Calculated properties

Crystal  System  Theory  Remark  E_f + Em (lowest formation energy, long-range migration barrier), q = +1 [eV]
interstitial H in amorphous In-Zn-O with an In/Zn atomic ratio of 1/1  mean over samples, Fermi level at the conduction band minimum, against ½H2  DD-PBE0  a learned potential made the glass; the activation energy is too high, to judge by measurements  0.15
interstitial H in amorphous In-Sn-Zn oxide (In:Sn:Zn = 3:1:2)  mean over samples, Fermi level at the conduction band minimum, against ½H2  DD-PBE0  a learned potential made the glass; the activation energy is too high, to judge by measurements on In-Ga-Zn oxides  0.16
interstitial H in amorphous In-Ga-O with an In/Ga atomic ratio of 1/1  180-atom sample no. 4, Fermi level at the conduction band minimum, against ½H2  HSE06 (relaxed in HSE06)  a learned potential made the glass; the activation energy is too high, to judge by measurements  0.26
interstitial H in amorphous InGaZnO4 (cooled at 3 K/ps)  168-atom sample no. 6, Fermi level at the conduction band minimum, against ½H2  r2SCAN  a learned potential made the glass; the activation energy is too high, to judge by measurements  -0.06
interstitial H in amorphous Sn-Zn-O with an Sn/Zn atomic ratio of 1/2  mean over samples, Fermi level at the conduction band minimum, against ½H2  DD-PBE0  a learned potential made the glass; the activation energy is too high, to judge by measurements on In-Ga-Zn oxides  0.54
interstitial H in amorphous In-Ga-Zn-O with an In:Ga:Zn atomic ratio of 2:1:1  171-atom sample no. 5, Fermi level at the conduction band minimum, against ½H2  r2SCAN  a learned potential made the glass; the activation energy is too high, to judge by measurements  -0.06
interstitial H in amorphous In-Ga-Zn-O with an In:Ga:Zn atomic ratio of 2:2:1  168-atom sample no. 8, Fermi level at the conduction band minimum, against ½H2  HSE06 (relaxed in HSE06)  a learned potential made the glass; the activation energy is too high, to judge by measurements  0.19